Simulation summary

- ZnSnAsSb (R3m), (11-20) surface, d_slab = 6.4 Å: r²SCAN work function 5.04 eV
- Ti2PtPdSi2 (Pmn21), As substituting for Si (next to 1 Pd, 3 Pt and 5 Ti), 1 in 8: PET-OMat-S+D3(BJ) (machine-learned potential) substitution energy 0.64 eV
- aluminium (Al) (R-3m): WC density of states within about 0.4 eV of the Fermi level 0.242 states/eV per atom
- CdI2-type hafnium(IV) selenide, 2D slab, 2 monolayers: PBE+D3(BJ) cleavage energy 0.46 J/m²
- Hg2Zn3SeTe4 (Imm2): Stillinger-Weber (force field) bulk modulus 50 GPa
- Ga3NPAs (Cm): MACE-MPA-0 (machine-learned potential) energy of formation -0.26 eV per atom
- WMo2 (P-3m1), (11-20) surface, 11.2 Å film: PBE (remark: doubtful) density of states within about 0.2 eV of the Fermi level 0.740 states/eV per atom
- In2Al3AsSb4 (Cm), point defect Va_{Sb}^× (site 2 of 4), simulation box of 30 atoms: PBE calculated gap between filled and empty levels 0.000 eV
- rock-salt lead monotelluride (Fm-3m), (001) surface, d_slab = 9.7 Å: PW91 electron affinity 3.55 eV [measured: PbTe (cubic, Fm-3m): electron affinity = 4.6 eV (298 K)]
- Mg8S6SeTe (Cm): PBEsol lattice constant a 27.51 Å, lattice constant b 4.100 Å, lattice constant c 7.082 Å, β of the conventional cell 104.9 °
- Cu2AsBr (P3m1), (11-20) surface, 7.1 Å film: PBEsol ionization potential 4.49 eV
- CdHg2Te3 (C2): PBEsol lattice constant a 7.773 Å, lattice constant b 4.526 Å, lattice constant c 10.20 Å, β of the conventional cell 92.00 °